Q: What does B3LYP-D4/C-PCM with no outer waters give for MoO(OH)5²⁻ (aq) (distorted octahedral, doublet)?
A: The d(Mo–O_oxo) is 1.728 Å, the shortest distance from Mo to a coordinated hydroxide oxygen is 2.009 Å and the longest Mo–OH bond length is 2.147 Å.